Within PET-OMat-S+D3(BJ) (machine-learned potential), ScSb₃Se₂Te₄ (R3m) is found to have a compression modulus of 34 GPa. Within DFT-PBEsol, NiO (R-3m) is found to have a compression modulus of 224 GPa. In the lab, it shows a bulk modulus of 173.3 GPa (trigonal, single crystal, 296 K, adiabatic, Hill average, ultrasonic pulse). Within DFT-PBEsol, β-In₂CdSe₄ (I-4) is found to have a compression modulus of 29 GPa. Within DFT (LDA), PbSrSe₂ (R-3m) (keeping the CaPbSe₂ lattice) is found to have a compression modulus of 76 GPa. Within WC, TiMoN2 (P-6m2) is found to have a compression modulus of 270 GPa. PbSi₇C₈ (P3m1) was studied in PET-OMat-S (machine-learned potential), where its compression modulus equals 182 GPa. Within MACE-MPA-0 (machine-learned potential), Sc₂SiO₅ (Cmc2₁) is found to have a compression modulus of 166 GPa. Within DFT-PBE, rock-salt TiC (Fm-3m) is found to have a compression modulus of 252 GPa. In experiments on it, the bulk modulus is 247 GPa (initial value from lattice parameter compression, shock-based marker pressure scale, high-pressure X-ray diffraction).